{"compound": "SrLaMn2O5", "space_group": "P4/mmm", "method": "r²SCAN+U", "calculated band gap [eV]": 0.00}
{"compound": "LiMnAs", "space_group": "#129", "system": "transition: Néel", "method": "r²SCAN+rVV10 fit to orders", "Curie-Weiss temperature by the fit to orders [K]": -2135}
{"compound": "CaHfO2(OH)2", "space_group": "#14", "method": "r²SCAN+rVV10", "bulk modulus [GPa]": 133}
{"compound": "NaMn2CuP2", "space_group": "P4/nmm", "method": "r²SCAN", "largest atomic moment [μB]": 3.70, "magnetisation [T]": 0.00, "lead of parallel spins over the best other order [meV per magnetic atom]": -462}
{"compound": "BaIrIn4", "space_group": "#63", "method": "r²SCAN", "density [g/cm³]": 8.46, "energy above competing phases [meV/atom]": 29, "cohesive energy [eV/atom]": 3.58, "states at Fermi level [per eV per atom]": 0.46}
{"compound": "KCdBr3", "space_group": "R-3", "method": "HSE06", "calculated least direct gap [eV]": 4.40}
{"compound": "CsNaCdTe2", "space_group": "#119", "method": "r²SCAN", "net moment [μB per atom]": 0.00}
{"compound": "RbNa2Mn3P3", "space_group": "#129", "method": "r²SCAN", "energy of formation [eV per atom]": -0.67}
{"compound": "CoVO(AsO4)", "space_group": "#15", "method": "r²SCAN+U", "energy of formation [eV per atom]": -1.77}
{"compound": "LiNb3Ir3Ga3", "space_group": "I-4m2", "method": "r²SCAN", "density [g/cm³]": 10.72, "cohesive energy [eV/atom]": 5.65, "states at Fermi level [per eV per atom]": 1.05}
{"compound": "CsCoCrSe3", "space_group": "#63", "method": "r²SCAN+rVV10", "energy of formation [eV per atom]": -0.85}
{"compound": "BaMg2Si2O7", "space_group": "#15", "method": "DD-r²SCANH with spin-orbit coupling", "calculated band gap [eV]": 8.52}
{"compound": "Pt2VGa", "space_group": "#139", "method": "r²SCAN", "density [g/cm³]": 14.52, "energy above competing phases [meV/atom]": 30, "cohesive energy [eV/atom]": 5.38, "states at Fermi level [per eV per atom]": 0.13}
{"compound": "LaTh2FeSb6", "space_group": "C2", "method": "the learned potential PET-OMATPES, at its own relaxed structure and not DFT's", "volume in a learned potential, at its own relaxed structure [Å³ per atom]": 28.45, "formation energy in a learned potential, at its own relaxed structures [eV per atom]": -0.816, "energy above rivals in a learned potential, at its own relaxed structures [meV per atom]": 60}
{"compound": "RbSbO2", "space_group": "C2/c", "method": "PBEsol", "net moment [μB per atom]": 0.00}
{"compound": "Cs2Hg3Te4", "space_group": "Ibam", "method": "r²SCAN+rVV10", "density [g/cm³]": 6.67, "energy above competing phases [meV/atom]": -15, "cohesive energy [eV/atom]": 2.16}